First-principles data

## BaMg4Ge3 [P4/mmm], r2SCAN structure
HSE06 + Boltzmann transport with a constant mean free path results
remark: not checked against measurements; its Fermi surface is small, so slight doping could change this greatly
orbital MR (B ⊥ I, Bλ = 100 T nm, three-axis average): 4.7 %
orbital MR (B ⊥ I, Bλ = 1000 T nm, three-axis average): 180 %
longitudinal orbital magnetoresistance Δρ/ρ at Bℓ = 100 T nm, averaged over three axes: 0.20 %
longitudinal orbital magnetoresistance Δρ/ρ at Bℓ = 1000 T nm, averaged over three axes: 1.3 %

## YRuB2 [#62], r2SCAN structure, axes b < a < c
r2SCAN + Boltzmann transport with a constant mean free path results
remark: not checked against measurements
orbital MR (B ⊥ I, Bλ = 100 T nm, three-axis average): 2.1 %
orbital MR (B ⊥ I, Bλ = 1000 T nm, three-axis average): 65 %
longitudinal orbital magnetoresistance Δρ/ρ at Bℓ = 100 T nm, averaged over three axes: 1.1 %
longitudinal orbital magnetoresistance Δρ/ρ at Bℓ = 1000 T nm, averaged over three axes: 20 %

## Ni3Sb [Pmmn], r2SCAN structure, axes a < c < b
HSE06 + Boltzmann transport with a constant mean free path results
remark: not checked against measurements
orbital MR (B ⊥ I, Bλ = 100 T nm, three-axis average): 1.6 %
orbital MR (B ⊥ I, Bλ = 1000 T nm, three-axis average): 34 %
longitudinal orbital magnetoresistance Δρ/ρ at Bℓ = 100 T nm, averaged over three axes: 1.1 %
longitudinal orbital magnetoresistance Δρ/ρ at Bℓ = 1000 T nm, averaged over three axes: 19 %

## AgMo6Se8 [#148], r2SCAN structure
HSE06 + Boltzmann transport with a constant mean free path results
remark: not checked against measurements
orbital MR (B ⊥ I, Bλ = 100 T nm, three-axis average): 1.3 %
orbital MR (B ⊥ I, Bλ = 1000 T nm, three-axis average): 45 %
longitudinal orbital magnetoresistance Δρ/ρ at Bℓ = 100 T nm, averaged over three axes: 0.80 %
longitudinal orbital magnetoresistance Δρ/ρ at Bℓ = 1000 T nm, averaged over three axes: 22 %

## Ag3BO3 [#155], r2SCAN structure
r2SCAN + Boltzmann transport with a constant mean free path results
remark: not checked against measurements; the lattice has imaginary phonons at 295 K in one or more functionals
orbital MR (B ⊥ I, Bλ = 100 T nm, three-axis average): 0.62 %
orbital MR (B ⊥ I, Bλ = 1000 T nm, three-axis average): 36 %
longitudinal orbital magnetoresistance Δρ/ρ at Bℓ = 100 T nm, averaged over three axes: 0.12 %
longitudinal orbital magnetoresistance Δρ/ρ at Bℓ = 1000 T nm, averaged over three axes: 5.0 %

## PdP3 [#204], r2SCAN structure
LAK + Boltzmann transport with a constant mean free path results
remark: not checked against measurements
orbital MR (B ⊥ I, Bλ = 100 T nm, three-axis average): 3.3 %
orbital MR (B ⊥ I, Bλ = 1000 T nm, three-axis average): 73 %
longitudinal orbital magnetoresistance Δρ/ρ at Bℓ = 100 T nm, averaged over three axes: 2.0 %
longitudinal orbital magnetoresistance Δρ/ρ at Bℓ = 1000 T nm, averaged over three axes: 32 %

## KAu3Sn3 [#59], r2SCAN structure, axes a < b < c
PBEsol + Boltzmann transport with a constant mean free path results
remark: not checked against measurements
orbital MR (B ⊥ I, Bλ = 100 T nm, three-axis average): 2.8 %
orbital MR (B ⊥ I, Bλ = 1000 T nm, three-axis average): 61 %
longitudinal orbital magnetoresistance Δρ/ρ at Bℓ = 100 T nm, averaged over three axes: 1.6 %
longitudinal orbital magnetoresistance Δρ/ρ at Bℓ = 1000 T nm, averaged over three axes: 26 %

## YMgIn [#189], r2SCAN structure
HSE06 + Boltzmann transport with a constant mean free path results
remark: not checked against measurements
orbital MR (B ⊥ I, Bλ = 100 T nm, three-axis average): 1.7 %
orbital MR (B ⊥ I, Bλ = 1000 T nm, three-axis average): 94 %
longitudinal orbital magnetoresistance Δρ/ρ at Bℓ = 100 T nm, averaged over three axes: 0.39 %
longitudinal orbital magnetoresistance Δρ/ρ at Bℓ = 1000 T nm, averaged over three axes: 10 %

## 3R-Ta2CS2, r2SCAN structure
r2SCAN + Boltzmann transport with a constant mean free path results
remark: not checked against measurements; without dispersion, so weakly bound layers or chains may lie too far apart
orbital MR (B ⊥ I, Bλ = 100 T nm, three-axis average): 1.6 %
orbital MR (B ⊥ I, Bλ = 1000 T nm, three-axis average): 56 %
longitudinal orbital magnetoresistance Δρ/ρ at Bℓ = 100 T nm, averaged over three axes: 0.87 %
longitudinal orbital magnetoresistance Δρ/ρ at Bℓ = 1000 T nm, averaged over three axes: 24 %

## LaNiSn2 [Cmcm], r2SCAN structure, axes a < c < b
HSE06 + Boltzmann transport with a constant mean free path results
remark: not checked against measurements
orbital MR (B ⊥ I, Bλ = 100 T nm, three-axis average): 2.1 %
orbital MR (B ⊥ I, Bλ = 1000 T nm, three-axis average): 45 %
longitudinal orbital magnetoresistance Δρ/ρ at Bℓ = 100 T nm, averaged over three axes: 0.88 %
longitudinal orbital magnetoresistance Δρ/ρ at Bℓ = 1000 T nm, averaged over three axes: 17 %

## Mo2BC [Cmcm], r2SCAN structure, axes c < a < b
r2SCAN + Boltzmann transport with a constant mean free path results
remark: not checked against measurements; the lattice has imaginary phonons at 295 K in one or more functionals
orbital MR (B ⊥ I, Bλ = 100 T nm, three-axis average): 2.0 %
orbital MR (B ⊥ I, Bλ = 1000 T nm, three-axis average): 48 %
longitudinal orbital magnetoresistance Δρ/ρ at Bℓ = 100 T nm, averaged over three axes: 0.94 %
longitudinal orbital magnetoresistance Δρ/ρ at Bℓ = 1000 T nm, averaged over three axes: 14 %

## LuAu3Al7 [#167], r2SCAN structure
LAK + Boltzmann transport with a constant mean free path results
remark: not checked against measurements
orbital MR (B ⊥ I, Bλ = 100 T nm, three-axis average): 2.4 %
orbital MR (B ⊥ I, Bλ = 1000 T nm, three-axis average): 53 %
longitudinal orbital magnetoresistance Δρ/ρ at Bℓ = 100 T nm, averaged over three axes: 1.5 %
longitudinal orbital magnetoresistance Δρ/ρ at Bℓ = 1000 T nm, averaged over three axes: 30 %

## Ca2Ir2Si [#15], r2SCAN structure, axes b < c < a
r2SCAN + spin-orbit coupling + Boltzmann transport with a constant mean free path results
remark: not checked against measurements
orbital MR (B ⊥ I, Bλ = 100 T nm, three-axis average): 1.3 %
orbital MR (B ⊥ I, Bλ = 1000 T nm, three-axis average): 45 %
longitudinal orbital magnetoresistance Δρ/ρ at Bℓ = 100 T nm, averaged over three axes: 0.78 %
longitudinal orbital magnetoresistance Δρ/ρ at Bℓ = 1000 T nm, averaged over three axes: 25 %

## TaReSi [#189], r2SCAN structure
r2SCAN + spin-orbit coupling + Boltzmann transport with a constant mean free path results
remark: not checked against measurements
orbital MR (B ⊥ I, Bλ = 100 T nm, three-axis average): 1.7 %
orbital MR (B ⊥ I, Bλ = 1000 T nm, three-axis average): 40 %
longitudinal orbital magnetoresistance Δρ/ρ at Bℓ = 100 T nm, averaged over three axes: 0.82 %
longitudinal orbital magnetoresistance Δρ/ρ at Bℓ = 1000 T nm, averaged over three axes: 14 %

## BaCu [#194], r2SCAN structure
r2SCAN + Boltzmann transport with a constant mean free path results
remark: not checked against measurements; without dispersion, so weakly bound layers or chains may lie too far apart
orbital MR (B ⊥ I, Bλ = 100 T nm, three-axis average): 4.6 %
orbital MR (B ⊥ I, Bλ = 1000 T nm, three-axis average): 90 %
longitudinal orbital magnetoresistance Δρ/ρ at Bℓ = 100 T nm, averaged over three axes: 2.1 %
longitudinal orbital magnetoresistance Δρ/ρ at Bℓ = 1000 T nm, averaged over three axes: 28 %

## rock-salt YP [#225], r2SCAN structure
r2SCAN + spin-orbit coupling + Boltzmann transport with a constant mean free path results
remark: not checked against measurements
orbital MR (B ⊥ I, Bλ = 100 T nm, three-axis average): 2.5 %
orbital MR (B ⊥ I, Bλ = 1000 T nm, three-axis average): 130 %
longitudinal orbital magnetoresistance Δρ/ρ at Bℓ = 100 T nm, averaged over three axes: 0.14 %
longitudinal orbital magnetoresistance Δρ/ρ at Bℓ = 1000 T nm, averaged over three axes: 1.5 %

## ScOsB2 [#62], r2SCAN structure, axes b < a < c
r2SCAN + spin-orbit coupling + Boltzmann transport with a constant mean free path results
remark: not checked against measurements
orbital MR (B ⊥ I, Bλ = 100 T nm, three-axis average): 2.0 %
orbital MR (B ⊥ I, Bλ = 1000 T nm, three-axis average): 61 %
longitudinal orbital magnetoresistance Δρ/ρ at Bℓ = 100 T nm, averaged over three axes: 0.66 %
longitudinal orbital magnetoresistance Δρ/ρ at Bℓ = 1000 T nm, averaged over three axes: 11 %

## LiAg [#141], r2SCAN structure
HSE06 + Boltzmann transport with a constant mean free path results
remark: not checked against measurements; the lattice has imaginary phonons at 295 K in one or more functionals
orbital MR (B ⊥ I, Bλ = 100 T nm, three-axis average): 0.90 %
orbital MR (B ⊥ I, Bλ = 1000 T nm, three-axis average): 26 %
longitudinal orbital magnetoresistance Δρ/ρ at Bℓ = 100 T nm, averaged over three axes: 0.50 %
longitudinal orbital magnetoresistance Δρ/ρ at Bℓ = 1000 T nm, averaged over three axes: 17 %

## ScRhSi [#62], r2SCAN structure, axes b < a < c
HSE06 + Boltzmann transport with a constant mean free path results
remark: not checked against measurements
orbital MR (B ⊥ I, Bλ = 100 T nm, three-axis average): 0.57 %
orbital MR (B ⊥ I, Bλ = 1000 T nm, three-axis average): 31 %
longitudinal orbital magnetoresistance Δρ/ρ at Bℓ = 100 T nm, averaged over three axes: 0.18 %
longitudinal orbital magnetoresistance Δρ/ρ at Bℓ = 1000 T nm, averaged over three axes: 7.0 %

## V2P [#62], r2SCAN structure, axes b < a < c
LAK + Boltzmann transport with a constant mean free path results
remark: not checked against measurements
orbital MR (B ⊥ I, Bλ = 100 T nm, three-axis average): 2.4 %
orbital MR (B ⊥ I, Bλ = 1000 T nm, three-axis average): 50 %
longitudinal orbital magnetoresistance Δρ/ρ at Bℓ = 100 T nm, averaged over three axes: 1.3 %
longitudinal orbital magnetoresistance Δρ/ρ at Bℓ = 1000 T nm, averaged over three axes: 24 %

## W2As3 [C2/m], r2SCAN structure, axes b < c < a
r2SCAN + spin-orbit coupling + Boltzmann transport with a constant mean free path results
remark: not checked against measurements
orbital MR (B ⊥ I, Bλ = 100 T nm, three-axis average): 1.7 %
orbital MR (B ⊥ I, Bλ = 1000 T nm, three-axis average): 71 %
longitudinal orbital magnetoresistance Δρ/ρ at Bℓ = 100 T nm, averaged over three axes: 0.84 %
longitudinal orbital magnetoresistance Δρ/ρ at Bℓ = 1000 T nm, averaged over three axes: 26 %

## La2Ni2I [#187], r2SCAN structure
HSE06 + Boltzmann transport with a constant mean free path results
remark: not checked against measurements; without dispersion, so weakly bound layers or chains may lie too far apart
orbital MR (B ⊥ I, Bλ = 100 T nm, three-axis average): 2.2 %
orbital MR (B ⊥ I, Bλ = 1000 T nm, three-axis average): 49 %
longitudinal orbital magnetoresistance Δρ/ρ at Bℓ = 100 T nm, averaged over three axes: 0.84 %
longitudinal orbital magnetoresistance Δρ/ρ at Bℓ = 1000 T nm, averaged over three axes: 13 %

## TiCu3 [Pmmn], r2SCAN structure, axes a < c < b
HSE06 + Boltzmann transport with a constant mean free path results
remark: not checked against measurements
orbital MR (B ⊥ I, Bλ = 100 T nm, three-axis average): 1.9 %
orbital MR (B ⊥ I, Bλ = 1000 T nm, three-axis average): 33 %
longitudinal orbital magnetoresistance Δρ/ρ at Bℓ = 100 T nm, averaged over three axes: 1.3 %
longitudinal orbital magnetoresistance Δρ/ρ at Bℓ = 1000 T nm, averaged over three axes: 16 %

## Li2AuSn2 [#141], r2SCAN structure
r2SCAN + Boltzmann transport with a constant mean free path results
remark: not checked against measurements
orbital MR (B ⊥ I, Bλ = 100 T nm, three-axis average): 2.7 %
orbital MR (B ⊥ I, Bλ = 1000 T nm, three-axis average): 52 %
longitudinal orbital magnetoresistance Δρ/ρ at Bℓ = 100 T nm, averaged over three axes: 1.0 %
longitudinal orbital magnetoresistance Δρ/ρ at Bℓ = 1000 T nm, averaged over three axes: 16 %